formula & case & functional & shortest nonbonded F···Pt distance between adsorbate F and surface Pt [Å] & largest S-F bond length change upon adsorption [Å] \\
\hline
SF6 adsorbed on bare Pt(111) & coverage 0.94 per nm², intact & r2SCAN+rVV10 & 3.21 & 0.004 \\